According to DD-RSH-CAM, the Cl_O defect in paratellurite (tellurium(IV) oxide) has a minimum Cl–Te interatomic distance in charge state +1 of 2.44 Å, a Δr(Cl) from the lattice site, q = +1 of 0.31 Å, a minimum Cl–Te interatomic distance in charge state -1 of 2.56 Å and a Δr(Cl) from the lattice site, q = -1 of 0.38 Å.